First-principles data

formula  symmetry  method  energy by which the lowest direct gap exceeds the band gap with the DD-r2SCANH functional [eV]
MgCd2ZnS4  I-42m  DD-r2SCANH with spin-orbit coupling  0.00
CdZnBeSe3  C2221  DD-r2SCANH with spin-orbit coupling  0.00
LuCuSe2  P63mc  DD-r2SCANH with spin-orbit coupling  0.47
Ba2MgZnAs2F2  P-4m2  DD-r2SCANH with spin-orbit coupling  0.00
K2MgP2S6  P21/c  DD-r2SCANH  0.13
NaGaO2 (sodium metagallate)  R-3m  DD-r2SCANH with spin-orbit coupling  0.21
Li2CuAsS4  I-4  DD-r2SCANH with spin-orbit coupling  0.10
La3InSe6  Cmc21  DD-r2SCANH with spin-orbit coupling  0.13
pre-perovskite PbTiO3  I4/m  DD-r2SCANH with spin-orbit coupling  0.00
Li2CaMgAl2N4  Pc  DD-r2SCANH  0.04
gamma-tungstia  -  DD-r2SCANH with spin-orbit coupling  0.00
cubic trisilver phosphate  -  DD-r2SCANH with spin-orbit coupling  0.13
LiScS2  Pmmn  DD-r2SCANH  0.05
SrCa3Cu4N4  P-4m2  DD-r2SCANH with spin-orbit coupling  0.00
Cu2HfI6  P1  DD-r2SCANH with spin-orbit coupling  0.00
Ca6Ga2As2Se5  P63/mmc  DD-r2SCANH with spin-orbit coupling  0.04
Bi2Se2S  Pnma  DD-r2SCANH with spin-orbit coupling  0.09
Mg4ZnO5  C2/m  DD-r2SCANH with spin-orbit coupling  0.33
AgIn5Hf2(BO3)8  R-3  DD-r2SCANH with spin-orbit coupling  0.06
K3TlNbO3F3  P4mm  DD-r2SCANH with spin-orbit coupling  0.87
Na15Mg4Al7Sn4O30  C2  DD-r2SCANH with spin-orbit coupling  0.11
LiGaWTeO8  P2  DD-r2SCANH with spin-orbit coupling  0.00
Mg9Zn2As4Te5  R-3m  DD-r2SCANH with spin-orbit coupling  0.50
Mg15Te4Se11  P3m1  DD-r2SCANH with spin-orbit coupling  0.00